Simulation summary

Heusler Ru$_{2}$TiGa was studied in r²SCAN, where its formation energy equals -0.68 eV/atom.
anti-Th3P4-type Gd$_{4}$Bi$_{3}$ was studied in r2SCAN+rVV10, where its formation energy equals -1.01 eV/atom.
Within r²SCAN, the Mn-Pd compound Mn$_{2}$Pd$_{3}$ (space group Cmmm, no. 65) is found to have a formation energy of -0.48 eV/atom.
Ba$_{24}$MoTe$_{15}$O$_{72}$ (space group P3m1, no. 156) was studied in r²SCAN, where its formation energy equals -2.22 eV/atom.
Within r2SCAN+D4, GeAsSe (space group Pnna, no. 52) is found to have a formation energy of -0.21 eV/atom.
MnFe$_{3}$O$_{5}$ (manganese iron oxide) (space group Cmcm, no. 63) was studied in r2SCAN+U+rVV10, where its formation energy equals -1.70 eV/atom.
Cu$_{2}$CdSiTeSe$_{3}$ (space group Cm, no. 8) was studied in r2SCAN+rVV10, where its formation energy equals -0.38 eV/atom.
Within r²SCAN, YbZn$_{2}$As$_{2}$ (ytterbium zinc arsenide) (space group P$\bar{3}$m1, no. 164) is found to have a formation energy of -0.80 eV/atom.